First-principles data

Compound, Space group, Method, Result, lab value
Ca2MgNi3N3, P42/mmc, "PBEsol, quasi-harmonic to first order", "PBEsol coefficient of linear thermal expansion (CLTE) at 300 K, averaged over the three axes 8.8 ppm/K; average linear thermal expansion coefficient from 300 to 1000 K calculated with PBEsol 10.2 ppm/K; Grüneisen γ (PBEsol, 300 K) 1.17; PBEsol thermal pressure coefficient at 300 K 2.93 MPa/K", -
wurtzite AlP, P63mc, "PBEsol, quasi-harmonic to first order", "PBEsol coefficient of linear thermal expansion (CLTE) at 300 K, averaged over the three axes 2.9 ppm/K; average linear thermal expansion coefficient from 300 to 1000 K calculated with PBEsol 4.0 ppm/K; Grüneisen γ (PBEsol, 300 K) 0.45", AlP (F-43m): linear thermal expansion coefficient 4.5 10⁻⁶/K (300 K)
SmThB4C4, P4/m, "PBEsol, quasi-harmonic to first order", "PBEsol coefficient of linear thermal expansion (CLTE) at 300 K, averaged over the three axes 5.1 ppm/K; average linear thermal expansion coefficient from 300 to 1000 K calculated with PBEsol 6.5 ppm/K; Grüneisen γ (PBEsol, 300 K) 1.19", -
tetragonal InNaPd2, I4/mmm, "PBEsol, quasi-harmonic to first order", "PBEsol coefficient of linear thermal expansion (CLTE) at 300 K, averaged over the three axes 17.8 ppm/K; average linear thermal expansion coefficient from 300 to 1000 K calculated with PBEsol 18.4 ppm/K; Grüneisen γ (PBEsol, 300 K) 2.19; PBEsol thermal pressure coefficient at 300 K 5.19 MPa/K", -
zinc-blende ZnS, -, "PBEsol, quasi-harmonic to first order", "PBEsol coefficient of linear thermal expansion (CLTE) at 300 K, averaged over the three axes 6.9 ppm/K; average linear thermal expansion coefficient from 300 to 1000 K calculated with PBEsol 7.8 ppm/K; Grüneisen γ (PBEsol, 300 K) 0.83; PBEsol thermal pressure coefficient at 300 K 1.60 MPa/K", "linear thermal expansion coefficient 6.3 10⁻⁶/K (cubic, polycrystal, CVD, hot isostatically pressed, multispectral grade), Grüneisen parameter -0.14 (zincblende, low-temperature limit, from thermal expansion)"
La3Lu, Pm-3m, "PBEsol, quasi-harmonic to first order", "PBEsol coefficient of linear thermal expansion (CLTE) at 300 K, averaged over the three axes 9.3 ppm/K; average linear thermal expansion coefficient from 300 to 1000 K calculated with PBEsol 10.0 ppm/K; Grüneisen γ (PBEsol, 300 K) 0.70; PBEsol thermal pressure coefficient at 300 K 0.91 MPa/K", -
orthorhombic C2LuMo, Pnma, "PBEsol, quasi-harmonic to first order", "PBEsol coefficient of linear thermal expansion (CLTE) at 300 K, averaged over the three axes 5.9 ppm/K; average linear thermal expansion coefficient from 300 to 1000 K calculated with PBEsol 7.1 ppm/K; Grüneisen γ (PBEsol, 300 K) 1.45; PBEsol thermal pressure coefficient at 300 K 3.79 MPa/K", -
LaB6, Pm-3m, "PBEsol, quasi-harmonic to first order", "PBEsol coefficient of linear thermal expansion (CLTE) at 300 K, averaged over the three axes 5.3 ppm/K; average linear thermal expansion coefficient from 300 to 1000 K calculated with PBEsol 7.4 ppm/K; Grüneisen γ (PBEsol, 300 K) 1.24", linear thermal expansion coefficient 6.4 10⁻⁶/K (293 to 1073 K)
Ba3Sr, P63/mmc, "PBEsol, quasi-harmonic to first order", "PBEsol coefficient of linear thermal expansion (CLTE) at 300 K, averaged over the three axes 20.3 ppm/K; Grüneisen γ (PBEsol, 300 K) 0.74; PBEsol thermal pressure coefficient at 300 K 0.56 MPa/K", -
tetragonal AgAu2Y2, I4/mmm, "PBEsol, quasi-harmonic to first order", "PBEsol coefficient of linear thermal expansion (CLTE) at 300 K, averaged over the three axes 13.9 ppm/K; average linear thermal expansion coefficient from 300 to 1000 K calculated with PBEsol 14.1 ppm/K; Grüneisen γ (PBEsol, 300 K) 1.92; PBEsol thermal pressure coefficient at 300 K 3.67 MPa/K", -
tetragonal TaZr, P4/nmm, "PBEsol, quasi-harmonic to first order", "PBEsol coefficient of linear thermal expansion (CLTE) at 300 K, averaged over the three axes 5.9 ppm/K; average linear thermal expansion coefficient from 300 to 1000 K calculated with PBEsol 6.1 ppm/K; Grüneisen γ (PBEsol, 300 K) 1.08", -
hexagonal C2MoZr, P6_3/mmc, "PBEsol, quasi-harmonic to first order", "PBEsol coefficient of linear thermal expansion (CLTE) at 300 K, averaged over the three axes 4.4 ppm/K; average linear thermal expansion coefficient from 300 to 1000 K calculated with PBEsol 5.6 ppm/K; Grüneisen γ (PBEsol, 300 K) 1.50; a-axis thermal expansion coefficient at 300 K (PBEsol) 4.5 ppm/K; α_b (300 K, PBEsol) 4.5 ppm/K; PBEsol linear thermal expansion coefficient along the c axis at 300 K 4.2 ppm/K", -
inverse perovskite AlNNd3, -, "PBEsol, quasi-harmonic to first order", "PBEsol coefficient of linear thermal expansion (CLTE) at 300 K, averaged over the three axes 7.0 ppm/K; average linear thermal expansion coefficient from 300 to 1000 K calculated with PBEsol 7.6 ppm/K; Grüneisen γ (PBEsol, 300 K) 1.07; PBEsol thermal pressure coefficient at 300 K 1.72 MPa/K", -
cubic Ca4MgRh6Sb6, Im-3m, "PBEsol, quasi-harmonic to first order", "PBEsol coefficient of linear thermal expansion (CLTE) at 300 K, averaged over the three axes 11.3 ppm/K; average linear thermal expansion coefficient from 300 to 1000 K calculated with PBEsol 11.8 ppm/K; Grüneisen γ (PBEsol, 300 K) 1.56; PBEsol thermal pressure coefficient at 300 K 3.05 MPa/K", -
hexagonal HfZr, P-6m2, "PBEsol, quasi-harmonic to first order", "PBEsol coefficient of linear thermal expansion (CLTE) at 300 K, averaged over the three axes 6.4 ppm/K; average linear thermal expansion coefficient from 300 to 1000 K calculated with PBEsol 6.7 ppm/K; Grüneisen γ (PBEsol, 300 K) 1.09", -